First-principles data

Rh/H/Rh sandwich with fcc (111) leads and an H coverage of 12.4 atoms/nm², layers listed bottom to top, parallel close-packed rows, the two electrodes aligned; DFT-r2SCAN (remark: an idealized interface); Bader charge per area on the H (positive = electron loss) -1.2 e/nm²
MnP-type NiSi(010) with 7 H/nm² at its interface with another MnP-type NiSi(010), stacking from bottom to top, close-packed rows parallel; DFT-r2SCAN (remark: an idealized interface; a lower structure may exist); Bader charge per area on the H (positive = electron loss) -2.1 e/nm²